Compound	Space group	System	Theory	WF [eV]
PdTaNbS6	#8	nanosheet, N = 2 layers	PBEsol	5.66